DFT results

| Formula | Symmetry | Theory | Result |
|---|---|---|---|
| Pt6AgAuB2 | P6/mmm | r2SCAN | free-carrier plasma energy without interband screening 5.87 eV; smallest eigenvalue of the unscreened plasma frequency tensor 5.47 eV; lowest plasmon excitation energy 16.91 eV; LSPR quality factor −ε′/ε″ (λ = 633 nm) 0.69; percentage of solar radiation absorbed by an opaque slab 34 %; T_vis of a 10 nm film 31 % |
| TlLaI | R-3m | HSE06 | calculated smallest direct band-gap energy Eg,dir 1.27 eV; calculated fundamental gap including spin–orbit effects 0.40 eV; calculated smallest direct gap including spin–orbit coupling (SOC) 0.85 eV |
| MnTh2N3 | Immm | r2SCAN | n(Mn 3d) per atom summed over filled states 5.4; mean energy of the filled manganese 3d states measured from the Fermi level -3.31 eV; n(Th 6d) per atom summed over filled states 1.9; mean energy of the filled thorium 6d states measured from the Fermi level -3.86 eV; n(Th 5f) per atom summed over filled states 0.6; mean energy of the filled thorium 5f states measured from the Fermi level -2.94 eV |
| Sr2GaSnBi | Pmmn | r²SCAN+rVV10 | reflectivity (450 nm) 37 %; reflectivity (550 nm) 45 %; reflectivity (633 nm) 43 %; reflectivity (650 nm) 43 % |
| La2Pd2GeBi | P-6m2 | r2SCAN | average Bader charge of La 1.62 e; average Bader charge of Pd -0.87 e; average Bader charge of Ge -0.88 e; average Bader charge of Bi -0.63 e |
| BaPd4Zn8 | I4/mmm | r2SCAN | ρ × λ (worst axis) 25.5 ×10⁻¹⁶ Ω m² |
| TlRe3Se4Cl2 | P-1 | r²SCAN+rVV10 | effective mass mn* for electrons 6° away from the a axis 0.57 m₀; effective electron mass at 7° to the b* axis 2.6 m₀; effective electron mass along c* 15 m₀ |
| Ba2Mn(AsO4)2 | P21/c | HSE06 | calculated smallest direct band-gap energy Eg,dir 4.07 eV |
| RhCuZnGa | Pmmm | r2SCAN | C11 181 GPa; C12 173 GPa; C13 158 GPa; C22 235 GPa; C23 104 GPa; C33 227 GPa |
| CsRbPb2As2 | P3m1 | r²SCAN+rVV10 | calculated smallest direct band-gap energy Eg,dir 0.76 eV; calculated fundamental gap including spin–orbit effects 0.37 eV |
| CaRhBi2 | P4/nmm | r²SCAN+rVV10 | reflectivity (450 nm) 46 %; reflectivity (550 nm) 65 %; reflectivity (633 nm) 65 %; reflectivity (650 nm) 64 % |
| Pd6In3Ga | P2_1/m | r2SCAN | density of states at the Fermi level 0.36 per eV per atom |
| BaTaN2 | Cmce | r²SCAN+SOC | Eg (r2SCAN+SOC) 0.15 eV |
| CsSc3F10 | Pmma | HSE06 | calculated smallest direct band-gap energy Eg,dir 8.22 eV; calculated fundamental gap including spin–orbit effects 8.10 eV |
| C30H15IN9 | P1 | r²SCAN+rVV10 shifted to the HSE06 gap | n(589 nm) at 41° from c 0.57; index of refraction at 589 nm approximately perpendicular to the bc-plane 1.47; refractive index at 589 nm in a direction 28° from the b axis 2.11 |
| PuP2O6F2 | C2/m | r²SCAN+rVV10 | n(Pu 6d) per atom summed over filled states 1.4; Pu 6d-band center vs. VBM (occupied states) -4.53 eV; n(Pu 5f) per atom summed over filled states 4.7; Pu 5f-band center vs. VBM (occupied states) -1.19 eV; n(P 3p) per atom summed over filled states 1.0; P 3p-band center vs. VBM (occupied states) -5.90 eV |